Computed values

AuTa [Pm3̄m, cubic] was studied in PET-OMAD-S (machine-learned potential), where its alloy formation energy referenced to the Im3̄m phases of tantalum and gold equals 125.0 meV atom⁻¹.